Simulation summary

Formula, Case, Method, Remark, Drop in κ_lat at T = 300 K [%], Extra thermal resistivity at T = 300 K [m K/kW]
gallium arsenide, "interstitial chlorine, +1 charge state, 1 × 10²⁰ defects per cm³, excluding phonon scattering by free carriers", PBEsol (partly with r2SCAN force constants) + T-matrix and Boltzmann transport, "the same calculation in r2SCAN missed its lab check on dopants that give free carriers; the defect's scattering is probably a little low; from a small supercell, whose images affect the defect strongly; rough, as an atom is too loosely held to be harmonic", 46, 24